Calculated properties

transition-state theory on optB88-vdW//r²SCAN+rVV10 (no better than guessing on published processes) run on bare TiN(100) versus amorphous Si3N4 with 4.3 NH2 and 4.3 NH per nm², initial uptake of (2,4-dimethylpentadienyl)(ethylcyclopentadienyl)ruthenium after the inhibitor butanal (100 Pa; a full layer wherever it stays), precursor at 10 Pa (remark: r2SCAN+rVV10 missed its lab check on sticking probabilities; first steps on ideal surfaces, not a film's selectivity; one patch of a glass that a learned potential made; the limits are for a further step that takes 1 s or no time; the slab has a lower form; this approach missed its lab check on selectivity; uptake on Si3N4 may be too low; uptake on TiN(100) may be too low) finished: lower limit of log10(uptake rate on TiN(100) / uptake rate on Si₃N₄) at 150 °C = -63.7, upper estimate of the log10 relative uptake rate, TiN (100) versus Si₃N₄, at 150 °C = -55.7